DFT results

r²SCAN run on a-InGaZnO4, In atom (bonded to 5 O; 3.80 Å from the defect) at an O vacancy holding two H (charge +2; as one H on metal and a hydroxyl; the missing O was bonded to 1 In, 1 Ga and 1 Zn; nearest metals Ga at 1.8 Å, In at 2.4 Å, Zn at 2.5 Å, Zn at 3.0 Å and Ga at 3.6 Å) (remark: not checked against measurements; a learned potential made the glass; without the cell's charged background, about 0.2 eV higher per unit of positive charge; with the core hole its sign may differ) finished: In 1s XPS binding energy shift (initial-state approximation) referenced to the mean of all In sites in the defect-free film = -0.08 eV, In 1s binding energy shift in the initial-state approximation, relative to the same atom without the defect = -0.04 eV
LC-ωPBE-D3(BJ)/SMD//B3LYP-D4 run on the aqueous cleavage of the In-O bond of In(OH)F(H2O)-OIn(OH)2(H2O) (a cluster model of In2O3) by H2O2 (keeping its O-O bond), 3 further explicit waters, etchant at 1 mol/L, a path on which the metal first binds the new group (remark: this method missed its lab check; the change with temperature is unreliable; the metal has fewer neighbors than in many solids, so may react far more easily than its film; the metal may hold too few waters; ωB97M-V's barriers on metals are below measured ones; forms with a further bridge, which can be much lower, were left out) finished: common logarithm of the transition-state theory (TST) rate per bond per second in 1 molar etchant at 80 °C = 5.1
r²SCAN run on TaN (P-6m2), C trapped at a vacancy of N, C next to 6 Ta, including the vacancy's formation, C taken from diamond, removed N referred to the pure element (remark: not checked against measurements) finished: solution energy E_sol excluding zero-point energy = 1.49 eV
HSE run on orthorhombic perovskite SrNbO3, crystal structure from r2SCAN, cell edges a, c, b in order of increasing length finished: v_F (Fermi-surface average) = 7.64 ×10⁵ m/s